Simulation summary

r2SCAN+rVV10 gives a gain peak (mostly the bend of OH bonded to Si) in the infrared difference spectrum (after less before, reacting groups only, field normal to the surface, 20 cm-1 line width) of the step O-H* + Si(nPr)(OMe)3 → O-Si(OMe)3* + C3H8 on OH-terminated amorphous SiO2 (4.1 OH nm⁻²) (slab model with a cell area of 1.5 nm²) (remark: not checked against measurements; one small patch, and a learned potential made the glass; the product may have lower forms) an infrared intensity gained (per cell, as that of one line of the same height) of 42 km/mol.